First-principles data

HfO2(001) (monoclinic, hydroxylated, bridging OH at 7.6 nm⁻²), Si atom (bonded to 4 Cl, and to O of the surface) of intact adsorbed SiCl4, coverage 0.95 per nm² by r2SCAN+rVV10 -> d_min(Si–Cl) 2.06 angstrom, Si-Cl bond length (max) 2.35 angstrom, Si(adsorbate)-O(surface) bond distance 1.64 angstrom, perpendicular height above the outermost heavy atom of the adsorbate-free substrate 1.5 angstrom